Calculated properties

formula & case & theory & remark & s-projected atomic spin population (PAW sphere) [electrons] & p contribution to the atom's net spin in its projector augmented-wave (PAW) sphere [electrons] \\
\hline
amorphous InGaZnO4 of low density (5.53 g/cm³) & O atom (neighbours Ga at 1.82 Å (which has 3 O), Zn at 1.91 Å (4 O), Zn at 1.91 Å (4 O); 3.28 Å from the defect) at an O vacancy (charge +1; the missing O was bonded to 1 Ga and 2 Zn; nearest metals Ga at 1.8 Å, Zn at 1.9 Å, Zn at 2.2 Å, Zn at 3.2 Å and Zn at 3.5 Å) & DFT-r2SCAN & a learned potential made the glass; this form is never the stable one in HSE06 & 0.008 & 0.060 \\